Crystal; Space group; Case; Theory; Density of electronic states g(E) within roughly 0.2 eV on either side of the Fermi level [states/eV per atom]
MoGeSi; I4mm; (110) surface, 9.2 Å film; PBEsol; 0.544